Calculated properties

silicon (Si), gold–hydrogen complex (Au_Si–Hᵢ), charge -1, spin 1/2, about C1 symmetry, nucleus: Au with 1 H at 1.62 Å and 4 Si at 2.39 to 2.45 Å, part of the defect, 2.45 Å from the atom with the most spin / DD-PBE0 on HSE06 geometries (remark: transition-metal guests' couplings missed their lab check; the orbital term is left out, and may be large) / isotropic ¹⁹⁷Au hyperfine coupling a: -19.5 MHz / axial ¹⁹⁷Au hyperfine coupling b (A∥ = a + 2b): 17.4 MHz